Simulation summary

Within scalar-relativistic r²SCAN, an isolated neutral Be–Sn atom pair (lowest-lying state found, unrestricted orbitals) is found to have a ⟨S²⟩(R = 0.4 Å) of 0.00, a ⟨S²⟩(R = 0.45 Å) of 0.00, a ⟨S²⟩(R = 0.5 Å) of 0.00, a ⟨S²⟩(R = 0.6 Å) of 2.01, a ⟨S²⟩(R = 0.7 Å) of 2.01 and a ⟨S²⟩(R = 0.8 Å) of 2.01.